Computed values

We ran r2SCAN+rVV10 on one N atom on free-standing graphene with a divacancy whose 4 rim atoms each carry one H (remark: not checked against measurements) and found that its further energy gain over its best ordinary site (at a site where it displaces an atom of the sheet, at coarser settings) is 2.43 eV.